| Crystal | Space group | Functional | Position of the reflectivity dip [nm] | R at the reflectance dip [%] |
|---|---|---|---|---|
| Ti2CuGa | P4/mmm | r²SCAN | 550 | 47 |
| HfZr5 | P-62m | r²SCAN | 740 | 60 |
| MgPt6Zn8 | R-3 | r²SCAN | 490 | 55 |
| AgAuZn2 | P4/mmm | r²SCAN | 550 | 70 |